{"compound": "intermediate in the gas-phase formation of TaH₃Br₂ and AlH₂Br from TaH₂Br₃ and AlH₃ via ligand exchange", "system": "singlet state, old and new bonds both present", "method": "ωB97X-D3(BJ)", "Al–Br distance (bond formed in the reaction) [Å]": 2.44, "Mayer bond index of the Al-Br bond that the reaction creates": 0.60}